Computed values

CuMn₂O₄ (P4₃32, cubic), temperature: 300
functional: Boltzmann equation in r2SCAN+U
average frequency-normalised phonon broadening at room temperature from r2SCAN+U Boltzmann transport calculations: 2.04 %
relative contribution of phonon coherences to the lattice thermal conductivity at room temperature (BTE, r2SCAN+U): 11.05 %

Mn3Fe4V6O24 (P-1)
functional: r2SCAN+U+rVV10
largest atomic magnetic moment: 4.12 Bohr magnetons
magnetisation μ0M: 0.00 T
energy gain of the FM state over the most stable alternative spin configuration: -27 meV per magnetic atom